Simulation summary

Compound & System & Functional & Result \\
\hline
first Ge-Si hydrolysis transition state (SiGe cluster model GeH(GeH$_{3}$)(SiH$_{3}$)-SiH$_{3}$, aqueous) & 3 further explicit waters, in pure water, direct path with no adduct; at this point: Ge-O forms and Ge-Si breaks & ωB97M-V/SMD//B3LYP-D4 & Ge-Si Wiberg bond order (bond to the leaving group) 0.11; intrinsic atomic orbital charge on the central Ge 0.44 e; intrinsic atomic orbital charge on the leaving Si -0.28 e; Ge-O Wiberg bond order (forming bond) 0.51 \\
second transition state in the aqueous oxidation of the Ge-Si bond of Ge(SiH3)(OH)2-SiH3 (a cluster model of SiGe) by HO2⁻ & 6 further explicit waters, etchant at 1 mol/L, multistep oxidation; at this point: Ge-O forms, Ge-Si breaks, O-O breaks and H transfer & ωB97M-V/SMD//B3LYP-D4 & Ge-Si Wiberg bond order (bond to the leaving group) 0.43; intrinsic atomic orbital charge on the central Ge 0.59 e; intrinsic atomic orbital charge on the leaving Si 0.81 e; Ge-O Wiberg bond order (forming bond) 0.12 \\
the first intermediate in the aqueous cleavage of the Ge-Si bond of GeF3-SiH3 (a cluster model of SiGe) by F⁻ & 3 further explicit waters, etchant at 1 mol/L, associative path; at this point: adduct & ωB97M-V/SMD//B3LYP-D4 & Ge-Si Wiberg bond order (bond to the leaving group) 0.91; intrinsic atomic orbital charge on the central Ge 1.47 e; intrinsic atomic orbital charge on the leaving Si 0.44 e \\
first intermediate in the aqueous cleavage of the Ge-Si bond of Ge(SiH3)(OH)2-SiH3 (a cluster model of SiGe) by HF2⁻ with NH4⁺ & 3 further explicit waters, etchant at 1 mol/L, its parts already together, associative path; at this point: adduct & ωB97M-V/SMD//B3LYP-D4 & Ge-Si Wiberg bond order (bond to the leaving group) 0.94; intrinsic atomic orbital charge on the central Ge 0.87 e; intrinsic atomic orbital charge on the leaving Si 0.41 e; Ge-F Wiberg bond order (new bond) 0.19 \\
second intermediate in the aqueous oxidation of the Ge-Si bond of Ge(SiH3)(OH)2-SiH3 (a cluster model of SiGe) by H2O2 & 2 further explicit waters, etchant at 1 mol/L, multistep oxidation; at this point: with the bond whole & ωB97M-V/SMD//B3LYP-D4 & Ge-Si Wiberg bond order (bond to the leaving group) 0.42; intrinsic atomic orbital charge on the central Ge 0.59 e; intrinsic atomic orbital charge on the leaving Si 0.83 e \\
aqueous-phase GeH(GeH$_{3}$)(SiH$_{3}$)-SiH$_{3}$ & before any attack on the bond shown by the dash & ωB97M-V/SMD//B3LYP-D4 & Ge-Si Wiberg bond order (bond to the leaving group) 0.99; intrinsic atomic orbital charge on the central Ge -0.08 e; intrinsic atomic orbital charge on the leaving Si 0.45 e; HOMO energy -9.432 eV; LUMO energy (may be a diffuse state) 1.057 eV \\
TS1 for Ge–Si bond cleavage in GeH(SiH$_{3}$)F-SiH$_{3}$ (SiGe cluster model) by aqueous HF$_{2}$⁻ & 3 further explicit waters, etchant at 1 mol/L, associative path; at this point: Ge-F forms & ωB97M-V/SMD//B3LYP-D4 & Ge-Si Wiberg bond order (bond to the leaving group) 0.97; intrinsic atomic orbital charge on the central Ge 0.54 e; intrinsic atomic orbital charge on the leaving Si 0.44 e \\
intermediate (IM) on the aqueous-phase pathway for Ge–Si bond breaking by HF in the Ge(SiH$_{3}$)$_{2}$F-SiH$_{3}$ cluster model of SiGe & 3 further explicit waters, etchant at 1 mol/L, associative path; at this point: adduct & ωB97M-V/SMD//B3LYP-D4 & Ge-Si Wiberg bond order (bond to the leaving group) 0.97; intrinsic atomic orbital charge on the central Ge 0.39 e; intrinsic atomic orbital charge on the leaving Si 0.44 e \\
second activated complex formed as HF acts with H$_{3}$O⁺ to break the Ge–Si bond of Ge(SiH$_{3}$)(OH)$_{2}$-SiH$_{3}$ (a cluster mimicking SiGe) in aqueous solution & 3 further explicit waters, etchant at 1 mol/L, its parts already together, associative path; at this point: Ge-Si breaks and H transfer & ωB97M-V/SMD//B3LYP-D4 & Ge-Si Wiberg bond order (bond to the leaving group) 0.08; intrinsic atomic orbital charge on the central Ge 1.35 e; intrinsic atomic orbital charge on the leaving Si -0.26 e \\
second transition state in the aqueous cleavage of the Ge-Si bond of Ge(SiH3)(OH)2-SiH3 (a cluster model of SiGe) by water (helped by ethylenediamine) & 3 further explicit waters, etchant at 1 mol/L, associative path; at this point: Ge-Si breaks & ωB97M-V/SMD//B3LYP-D4 & Ge-Si Wiberg bond order (bond to the leaving group) 0.21; intrinsic atomic orbital charge on the central Ge 1.24 e; intrinsic atomic orbital charge on the leaving Si -0.25 e \\
first TS of Ge-Si cleavage (SiGe cluster model Ge(SiH$_{3}$)(OH)$_{2}$-SiH$_{3}$, etching species F⁻, aqueous) & 4 further explicit waters, etchant at 1 mol/L, associative path; at this point: Ge-F forms & ωB97M-V/SMD//B3LYP-D4 & Ge-Si Wiberg bond order (bond to the leaving group) 0.96; intrinsic atomic orbital charge on the central Ge 0.86 e; intrinsic atomic orbital charge on the leaving Si 0.44 e; Ge-F Wiberg bond order (forming bond) 0.11 \\
intermediate in the aqueous oxidation of the Ge-Si bond of GeH(GeH3)2-SiH3 (a cluster model of SiGe) by H2O2 & 3 further explicit waters, etchant at 1 mol/L, multistep oxidation; at this point: with the bond whole & ωB97M-V/SMD//B3LYP-D4 & Ge-Si Wiberg bond order (bond to the leaving group) 0.91; intrinsic atomic orbital charge on the central Ge -0.06 e; intrinsic atomic orbital charge on the leaving Si 0.56 e \\